Calculated properties

GaMnInF6 (space group P312), (11-20) surface, 10.9 Å thick film | PET-OMat-S (machine-learned potential) | specific surface energy 0.35 J/m²